crystal; space group; functional; result
Cu3SbS3; P21/c; DFT (r2SCAN); "average QTAIM atomic volume of Cu 13.8 Å3; average QTAIM atomic volume of Sb 23.6 Å3; average QTAIM atomic volume of S 22.7 Å3"
B2SeS2; I41md; DFT (r2SCAN); "average QTAIM atomic volume of B 4.8 Å3; average QTAIM atomic volume of Se 27.8 Å3; average QTAIM atomic volume of S 21.0 Å3"